Pb3TiZr2O9 [Cmmm], at 3 GPa
functional: DFT (PBEsol)
remark: doubtful
hole effective mass mh* harmonically averaged over directions: 0.468 m0

PdPtCl4 [Pc]
functional: DFT (PBEsol)
remark: doubtful
hole effective mass mh* harmonically averaged over directions: 3.532 m0

alpha-TiNBr, -1.5% biaxial strain in the (001) plane
functional: LDA+U
hole effective mass mh* harmonically averaged over directions: 0.421 m0

ordered Hf0.75Zr0.25O2 [P-42m, #111], +1% biaxial strain in the (001) plane, other dimensions held
functional: DFT (PBE)
remark: doubtful
hole effective mass mh* harmonically averaged over directions: 1.411 m0

SnSi2C3 [Cm], +1.5% biaxial strain in the (001) plane
functional: r2SCAN meta-GGA
hole effective mass mh* harmonically averaged over directions: 0.429 m0

Na3ScF6 [Fm-3m, #225]
functional: r2SCAN meta-GGA
remark: doubtful
hole effective mass mh* harmonically averaged over directions: 3.582 m0

Cd2ZnTe3 [Cm], -1% uniaxial strain along [001]
functional: mBJ
hole effective mass mh* harmonically averaged over directions: 0.323 m0

YSc2BN4 [Cm, #8], at 6 GPa
functional: AM05
hole effective mass mh* harmonically averaged over directions: 0.712 m0

BiSbSe3 [Pmc21]
functional: DFT (PBE)
hole effective mass mh* harmonically averaged over directions: 0.394 m0

PbSrHf2O6 [P4/mmm, #123]
functional: DFT-LDA
remark: doubtful
hole effective mass mh* harmonically averaged over directions: 0.530 m0

MgSnZn2O4 [Cm, #8], +1.5% uniaxial strain along [001]
functional: rev-vdW-DF2
hole effective mass mh* harmonically averaged over directions: 1.357 m0
elastic strain energy: 0.513 meV per atom
uniaxial stress (+ tensile, − compressive): 1.077 GPa

Ag2ZnSiSe4 [I-4]
functional: DFT (PBEsol)
hole effective mass mh* harmonically averaged over directions: 0.278 m0
Voigt–Reuss–Hill shear modulus: 17.46 GPa
Young's modulus (Voigt–Reuss–Hill average): 47.87 GPa
elastic stiffness constant C11: 81.13 GPa
elastic stiffness constant C12: 55.16 GPa